Relaxed structures from a DFT study of one Ne atom in amorphous TiSi2O6

They can include metastable forms, forms that only their symmetry keeps from distorting, and reference structures, such as a clean host or a free molecule. Many lattices were held, and may come from another functional. Learned potentials proposed many of the starting structures, and made any amorphous part.

A cell of the film with one added Ne (1 Ne, 72 O, 24 Si and 12 Ti atoms), relaxed in r2SCAN+rVV10:
109
Lattice="11.7657 0.1765 -0.2044 0.1759 11.9293 0.0032 -0.2019 0.0015 11.8138" pbc="T T T"
O 9.018 7.484 0.316
O 11.728 0.548 0.43
Si 7.566 8.297 0.404
O 7.051 2.154 0.502
O 10.18 10.548 0.542
O 3.535 2.412 0.743
O 9.742 2.575 0.87
Si 4.769 7.431 1.052
O 6.396 7.427 1.084
O 7.576 9.74 1.13
O 4.237 8.956 1.16
Ti 11.557 2.163 1.263
Ti 2.896 10.138 1.37
Si 8.348 2.091 1.477
Ti 8.933 10.697 1.796
O 8.373 0.47 1.886
O 2.628 4.567 2.04
O 1.44 9.27 2.035
Si 2.854 2.95 2.105
O 1.424 2.279 2.331
Ne 11.03 5.012 2.304
O 4.226 6.621 2.322
O 3.52 11.447 2.449
O 8.031 2.923 2.835
Si 2.945 5.855 2.943
O 11.07 8.263 2.911
O 10.924 1.611 3.046
O 1.663 6.841 3.039
O 3.977 2.643 3.24
Si 0.929 8.267 3.192
O 8.992 9.786 3.565
O 6.229 10.908 3.617
O 8.834 7.17 3.878
Si 9.883 8.394 3.999
Ti 4.437 11.232 3.97
Si 7.804 2.371 4.334
O 6.287 1.853 4.418
O 3.341 5.409 4.438
Si 10.497 1.173 4.512
Si 4.712 2.19 4.599
O 8.846 1.164 4.656
O 1.192 8.953 4.653
O 3.884 9.688 4.653
Ti 7.385 10.13 4.68
O 5.957 5.647 4.846
O 11.098 11.522 4.795
O 4.068 0.762 5.047
Ti 7.38 6.794 4.972
O 6.789 8.497 5.131
O 8.082 3.568 5.4
Si 4.559 5.032 5.428
O 10.459 8.76 5.479
O 4.622 3.425 5.639
O 11.055 2.045 5.78
Ti 0.111 9.979 5.812
Ti 2.945 9.324 6.189
O 7.413 11.036 6.218
O 8.277 6.257 6.413
O 1.677 10.592 6.463
O 2.454 7.658 6.746
Ti 8.528 4.505 6.856
O 4.193 5.676 6.859
O 10.31 4.265 7.237
O 1.557 5.252 7.383
O 4.172 9.754 7.422
Si 2.821 6.267 7.496
O 8.57 9.079 7.478
Ti 10.929 2.239 7.6
O 10.942 6.871 7.558
O 11.48 9.888 7.677
Si 7.754 10.462 7.709
Ti 10.227 8.463 7.883
O 11.404 0.55 8.072
O 7.271 4.396 8.135
Ti -0.042 5.118 8.224
O 9.254 2.117 8.334
O 8.651 11.552 8.473
O 6.451 10.185 8.564
Si 4.918 9.857 8.849
O 0.328 3.024 8.932
Si 0.278 10.903 8.904
O 3.134 6.507 9.064
O 1.874 10.893 9.075
Si 8.558 1.007 9.303
Si 7.063 5.201 9.524
O 5.726 6.088 9.501
O 7.119 1.579 9.748
O 8.388 6.132 9.743
O 9.936 8.249 9.67
O 4.699 8.504 9.679
O 4.371 11.075 9.757
Si 4.423 6.939 9.922
O 0.208 5.201 10.025
O 11.4 10.792 10.151
Si 2.883 11.503 10.184
O 2.643 1.17 10.294
Si 0.749 3.692 10.423
O 4.862 2.609 10.501
O 2.386 3.714 10.456
Si 8.728 7.541 10.464
O 9.405 0.658 10.637
O 7.331 8.443 10.575
O 7.002 4.107 10.695
Si 6.442 2.594 10.82
Si 3.32 2.488 10.957
Si 10.687 11.626 11.336
O 4.086 6.731 11.492
O 2.43 10.848 11.585
O 0.133 3.025 11.728

A cell of the film with one added Ne (1 Ne, 72 O, 24 Si and 12 Ti atoms), relaxed in r2SCAN+rVV10:
109
Lattice="11.7657 0.1765 -0.2044 0.1759 11.9293 0.0032 -0.2019 0.0015 11.8138" pbc="T T T"
O 9.012 7.488 0.319
O 11.733 0.541 0.444
Si 7.562 8.303 0.407
O 7.054 2.157 0.525
O 10.185 10.541 0.553
O 3.524 2.397 0.742
O 9.748 2.582 0.889
Si 4.762 7.437 1.052
O 6.39 7.436 1.085
O 4.227 8.961 1.147
O 7.577 9.746 1.135
Ti 11.562 2.157 1.273
Ti 2.884 10.139 1.37
Si 8.355 2.092 1.495
Ti 8.937 10.694 1.807
O 8.384 0.469 1.895
O 2.641 4.57 2.031
O 1.434 9.267 2.042
Si 2.857 2.952 2.103
O 1.424 2.291 2.344
O 4.221 6.636 2.327
O 3.515 11.443 2.45
O 8.035 2.918 2.855
Si 2.943 5.857 2.942
O 11.064 8.263 2.922
O 1.654 6.834 3.038
O 10.928 1.601 3.055
O 3.988 2.648 3.231
Si 0.923 8.261 3.199
O 8.988 9.783 3.577
O 6.226 10.905 3.622
O 8.828 7.169 3.894
Si 9.878 8.392 4.012
Ti 4.433 11.228 3.969
O 6.285 1.843 4.431
Si 7.802 2.362 4.351
O 3.338 5.409 4.436
Si 10.498 1.165 4.521
Si 4.709 2.188 4.595
O 8.847 1.156 4.668
O 1.19 8.944 4.661
O 3.881 9.685 4.658
Ti 7.379 10.129 4.691
O 5.953 5.644 4.848
O 11.096 11.513 4.803
O 4.052 0.763 5.033
Ti 7.374 6.792 4.987
O 6.783 8.496 5.144
O 8.076 3.557 5.42
Si 4.554 5.029 5.427
O 10.457 8.755 5.492
O 4.616 3.422 5.636
O 11.057 2.037 5.788
Ti 0.112 9.972 5.819
Ti 2.948 9.324 6.198
O 7.406 11.039 6.227
O 8.267 6.249 6.428
O 1.677 10.591 6.467
O 2.46 7.66 6.761
Ti 8.527 4.499 6.871
O 4.189 5.671 6.86
O 10.311 4.259 7.244
O 1.552 5.251 7.382
O 4.173 9.767 7.428
Si 2.819 6.262 7.5
O 8.568 9.082 7.482
Ti 10.931 2.233 7.609
O 10.937 6.866 7.567
Ne 5.195 1.132 7.683
O 11.482 9.884 7.684
Si 7.752 10.465 7.717
Ti 10.225 8.461 7.884
O 11.404 0.545 8.083
O 7.274 4.382 8.153
Ti -0.044 5.114 8.229
O 9.258 2.115 8.348
O 8.648 11.553 8.484
O 6.451 10.184 8.574
O 0.333 3.018 8.936
Si 4.919 9.85 8.856
Si 0.281 10.898 8.912
O 3.132 6.488 9.07
O 1.878 10.889 9.079
Si 8.564 1.005 9.319
Si 7.067 5.195 9.539
O 5.723 6.07 9.514
O 8.387 6.135 9.749
O 9.933 8.252 9.672
O 4.701 8.485 9.667
O 7.131 1.58 9.775
O 4.371 11.052 9.784
Si 4.42 6.925 9.926
O 0.21 5.194 10.03
O 11.407 10.786 10.162
Si 2.884 11.5 10.19
O 2.662 1.169 10.278
Si 0.753 3.685 10.427
O 4.873 2.617 10.517
O 2.391 3.711 10.459
Si 8.724 7.546 10.468
O 9.415 0.652 10.649
O 7.326 8.447 10.577
O 7.017 4.108 10.717
Si 6.451 2.597 10.841
Si 3.326 2.486 10.957
Si 10.693 11.617 11.348
O 4.081 6.728 11.497
O 2.411 10.865 11.594
O 0.14 3.014 11.733

A cell of the film with one added Ne (1 Ne, 72 O, 24 Si and 12 Ti atoms), relaxed in r2SCAN+rVV10:
109
Lattice="11.7657 0.1765 -0.2044 0.1759 11.9293 0.0032 -0.2019 0.0015 11.8138" pbc="T T T"
O 9.019 7.481 0.326
O 11.728 0.539 0.439
Si 7.568 8.294 0.415
O 7.056 2.153 0.512
O 10.179 10.541 0.552
O 3.53 2.399 0.751
O 9.747 2.578 0.89
Si 4.772 7.422 1.058
O 6.399 7.425 1.097
O 7.577 9.737 1.14
O 4.232 8.944 1.155
Ti 11.56 2.152 1.274
Ti 2.897 10.131 1.377
Si 8.351 2.089 1.489
Ti 8.934 10.692 1.808
O 8.376 0.467 1.892
O 2.635 4.56 2.044
Si 2.856 2.943 2.112
O 1.441 9.269 2.051
O 1.424 2.276 2.344
O 4.229 6.617 2.33
O 3.528 11.436 2.457
O 8.029 2.914 2.849
Si 2.946 5.848 2.949
O 11.071 8.261 2.923
O 1.663 6.833 3.042
O 10.926 1.593 3.055
O 3.98 2.635 3.246
Si 0.93 8.26 3.204
O 8.992 9.781 3.578
O 6.23 10.899 3.63
O 8.831 7.167 3.887
Si 9.882 8.389 4.01
Ti 4.438 11.222 3.981
Si 7.803 2.357 4.346
O 6.286 1.839 4.429
O 3.341 5.403 4.444
Si 10.497 1.159 4.522
Si 4.712 2.18 4.606
O 8.847 1.15 4.664
O 1.194 8.938 4.669
O 3.883 9.678 4.662
Ti 7.386 10.124 4.696
O 11.098 11.509 4.807
O 5.957 5.64 4.852
Ti 7.379 6.788 4.981
O 4.064 0.754 5.055
O 6.789 8.491 5.145
O 8.081 3.553 5.414
Si 4.56 5.024 5.433
O 10.457 8.751 5.492
O 4.623 3.417 5.644
O 11.054 2.034 5.788
Ti 0.112 9.967 5.824
Ti 2.946 9.313 6.2
O 7.409 11.031 6.233
O 8.279 6.247 6.42
O 1.678 10.582 6.475
O 2.456 7.649 6.762
Ti 8.532 4.496 6.864
O 4.194 5.667 6.865
O 10.314 4.254 7.243
O 1.558 5.242 7.394
O 4.173 9.747 7.432
Si 2.824 6.255 7.506
O 8.568 9.072 7.489
Ti 10.93 2.228 7.609
O 10.942 6.86 7.57
O 11.481 9.877 7.687
Si 7.752 10.455 7.723
Ti 10.226 8.453 7.89
O 11.405 0.54 8.078
O 7.28 4.387 8.147
Ti -0.041 5.108 8.233
O 9.256 2.108 8.344
O 8.649 11.544 8.487
O 6.45 10.175 8.578
O 0.329 3.013 8.942
Si 4.916 9.85 8.86
Si 0.277 10.894 8.914
O 3.142 6.488 9.074
O 1.872 10.882 9.089
Si 8.557 1.001 9.315
Si 7.07 5.197 9.533
O 5.736 6.088 9.501
O 9.938 8.245 9.679
O 4.693 8.497 9.691
O 7.119 1.577 9.758
O 8.395 6.125 9.756
O 4.369 11.068 9.768
Si 4.429 6.929 9.93
O 0.207 5.191 10.034
O 11.394 10.786 10.159
Si 2.882 11.499 10.194
O 2.645 1.167 10.294
Si 0.749 3.682 10.432
O 4.863 2.605 10.514
O 2.386 3.709 10.467
Si 8.73 7.537 10.475
O 7.33 8.434 10.585
O 9.403 0.655 10.651
O 7 4.106 10.706
Si 6.443 2.592 10.83
Ne 1.283 8.064 10.864
Si 3.32 2.482 10.964
Si 10.683 11.619 11.346
O 4.1 6.712 11.5
O 2.428 10.855 11.6
O 0.136 3.015 11.739

A cell of the film with one added Ne (1 Ne, 72 O, 24 Si and 12 Ti atoms), relaxed in r2SCAN+rVV10:
109
Lattice="11.7657 0.1765 -0.2044 0.1759 11.9293 0.0032 -0.2019 0.0015 11.8138" pbc="T T T"
O 8.995 7.482 0.305
O 11.712 0.547 0.417
Si 7.544 8.293 0.409
O 7.05 2.125 0.48
O 10.179 10.537 0.535
O 3.507 2.4 0.729
O 9.733 2.581 0.861
Si 4.745 7.467 1.044
O 6.373 7.438 1.108
O 4.242 9.003 1.109
O 7.572 9.74 1.127
Ti 11.545 2.162 1.248
Ti 2.874 10.148 1.358
Si 8.342 2.08 1.462
Ne 5.86 4.506 1.621
Ti 8.934 10.688 1.793
O 8.378 0.462 1.875
O 2.646 4.584 2.006
O 1.443 9.248 2.032
Si 2.841 2.962 2.087
O 1.401 2.314 2.324
O 4.156 6.703 2.32
O 3.485 11.461 2.441
O 8.015 2.91 2.817
Si 2.909 5.872 2.928
O 11.038 8.295 2.903
O 10.911 1.598 3.031
O 1.595 6.813 3.038
O 3.96 2.648 3.223
Si 0.901 8.26 3.189
O 8.962 9.795 3.574
O 6.193 10.918 3.603
O 8.809 7.178 3.87
Si 9.855 8.404 3.999
Ti 4.404 11.246 3.96
Si 7.787 2.371 4.32
O 6.266 1.861 4.409
O 3.317 5.419 4.417
Si 10.479 1.166 4.498
O 8.827 1.163 4.645
Si 4.691 2.2 4.586
O 3.856 9.701 4.645
O 1.171 8.942 4.651
Ti 7.345 10.141 4.672
O 5.932 5.654 4.824
O 11.076 11.513 4.782
O 4.042 0.775 5.038
Ti 7.353 6.803 4.961
O 6.755 8.503 5.115
O 8.068 3.575 5.379
Si 4.534 5.043 5.409
O 10.439 8.755 5.479
O 4.598 3.437 5.623
O 11.037 2.038 5.765
Ti 0.094 9.975 5.803
Ti 2.937 9.344 6.194
O 7.357 11.045 6.213
O 8.249 6.263 6.403
O 1.657 10.603 6.451
Ti 8.512 4.512 6.836
O 4.17 5.689 6.84
O 2.452 7.685 6.773
O 10.292 4.264 7.22
O 1.532 5.271 7.362
O 8.537 9.085 7.444
O 4.173 9.804 7.408
Si 2.803 6.274 7.493
Ti 10.917 2.236 7.586
O 10.908 6.871 7.559
O 11.459 9.887 7.664
Si 7.729 10.468 7.696
Ti 10.194 8.468 7.86
O 11.4 0.551 8.061
O 7.261 4.389 8.12
Ti -0.063 5.121 8.211
O 9.25 2.114 8.334
O 8.65 11.551 8.443
O 6.444 10.199 8.583
Si 4.908 9.861 8.844
O 0.318 3.028 8.91
Si 0.265 10.899 8.89
O 3.117 6.476 9.067
O 1.861 10.879 9.064
Si 8.547 0.997 9.289
Si 7.05 5.185 9.515
O 5.706 6.061 9.502
O 9.884 8.265 9.648
O 4.683 8.482 9.625
O 7.101 1.562 9.723
O 8.366 6.127 9.737
O 4.351 11.051 9.784
Si 4.409 6.926 9.913
O 0.197 5.199 10.011
O 11.385 10.79 10.137
Si 2.859 11.495 10.18
O 2.63 1.165 10.27
Si 0.737 3.688 10.404
O 2.375 3.708 10.44
O 4.85 2.598 10.497
Si 8.692 7.541 10.454
O 9.381 0.643 10.631
O 7.285 8.427 10.579
O 6.999 4.084 10.68
Si 6.432 2.574 10.803
Si 3.305 2.48 10.942
Si 10.673 11.618 11.326
O 4.08 6.75 11.488
O 2.376 10.863 11.582
O 0.122 3.018 11.708
